Calculated properties

SbNO2F6 (Cmmm), at 4 GPa by PET-OMat-S+D3(BJ) (machine-learned potential) -> volume 12.3 Å3/atom
Sn5Mg2S5Se2 (R3m, no. 160) by PBEsol -> volume 22.8 Å3/atom
In3B2As5 (Imm2, no. 44), +1.5% biaxial strain parallel to (100) by HSE06 -> calculated energy gap 0.33 eV
Pt-Ni-Al compound Pt2NiAl3 (R3m, no. 160) by PBEsol -> E_f -0.63 eV/atom